{"compound": "Pt₂LaSrP₂", "space_group": "P6₃/mmc, #194", "method": "rev-vdW-DF2", "electronic DOS in a window of about ±0.4 eV centered on the Fermi energy [states/eV per atom]": 0.366}